amorphous InGaZnO$_4$ surface with OH at an areal density of 6.9 nm⁻², surface Ga atom (bonded to 3 O, and to O of the adsorbate; 1.1 Å below the adsorbate-free surface's top heavy atom) beside the adsorbed product of the step O-GaEt2* + H2O → O-GaEt(OH)* + C2H6 (earlier: GaEt3 binds at O-H and loses Et as C2H6), coverage = 0.86/nm2 / r2SCAN+rVV10 (remark: one small patch, and a learned potential made the glass; the surface is metastable, as it has a lower form; the product may have lower forms) / minimum Ga–O bond length 1.82 Å / distance from Ga to its farthest bonded O neighbor 1.87 Å / surface–adsorbate Ga–O bond length 1.91 Å